Within PBEsol on rescaled r2SCAN geometries, the Cu_Ru + H_i defect complex in Ru [No. 194] (96-site supercell, 3.28 Å apart, sharing 3 host neighbours, H beside 6 Ru) (remark: not checked against measurements) is found to have an E_bind (> 0 attractive, < 0 repulsive) of 0.041 eV.
A pair of substitutional Cu and S atoms on the Mo sublattice of Mo [No. 229] (108-site supercell, 3.06 Å apart, on lattice sites 3.15 Å apart, sharing 4 host neighbours) was studied in PBEsol on rescaled r2SCAN geometries (remark: the same calculation in r2SCAN missed its lab check on indium's pairs in Cu and Ag), where its E_bind (> 0 attractive, < 0 repulsive) equals 0.278 eV.
The F-N pair (F off-centre on a vacant Al site and interstitial N) in Al [Fm-3m] (108-site supercell, 3.16 Å apart, sharing no host neighbours, F beside 3 Al, N beside 3 Al) was studied in RPBE on rescaled r2SCAN geometries (remark: not checked against measurements; may include binding to the vacancy beside F; the interaction reaches far, so further shells and periodic images may matter), where its E_bind (> 0 attractive, < 0 repulsive) equals -0.563 eV.